First-principles data

1. Σ3 (22-1)/(001)[1-10] asymmetric tilt grain boundary in fcc Cu: DFT-r2SCAN minimum Cu–Cu separation 2.42 Å